r2SCAN+U+rVV10 gives triclinic MnMo2O8 (manganese molybdenum oxide) (No. 2) an electron mass within layers of 2.2 m_e, an electron density of states mass of 5.6 m_e, an effective density of conduction states at 300 K of 3.4e+20 per cm³, a distance to the next conduction band of its spin of 0.27 eV, a hole mass of 4.3 m_e and a hole mass within layers of 4.2 m_e.